Calculations on a surface Co atom (bonded to 9 Co, and to N of the adsorbate; 0.1 Å above the adsorbate-free surface's top heavy atom) beside intact adsorbed aniline on bare Co(0001) (coverage 1.19 per nm²) with r2SCAN+rVV10 yield a min. Co-Co bond distance of 2.43 Å, a maximum bond distance r$_{max}$(Co–Co) of 2.55 Å and a distance from surface Co to the bonded N atom of the adsorbate of 2.14 Å.